formula; space group; case; functional; remark; result
SnPtS2TeSe; C2/m; -; r2SCAN+D3(BJ); -; theoretical electronic band gap 0.65 eV
rhombohedral MnPbO3; R-3, rhombohedral; -; BLYP; -; net magnetization 0.00 μ_B/atom
WHf3Se8; P-6m2; on the lattice of WHf3S8; r2SCAN+rVV10; -; lowest zone-center optical phonon frequency (negative if imaginary) 16.93 cm^-1
monoclinic Hf2SnS6; C2/m, monoclinic; -; HSE06+D3(BJ); -; bulk modulus B0 44 GPa
monoclinic Cs3La3Te5S; Cm, monoclinic; -; GGA-PBEsol; -; εs 13.0
rhombohedral Pb2HfSnO6; R3, rhombohedral; -; MACE-MPA-0 (machine-learned potential); doubtful: it relaxed to a cell whose proportions differ from the given one's by over 8%; lowest zone-center optical phonon frequency (negative if imaginary) 76.29 cm^-1
hexagonal Ca3Al4Zn2; P-62m, hexagonal; -; HISS; -; theoretical electronic band gap 0.00 eV
tetragonal HfZr2Ag; P4/mmm, tetragonal; -; GGA-PBEsol; -; bulk modulus B0 112 GPa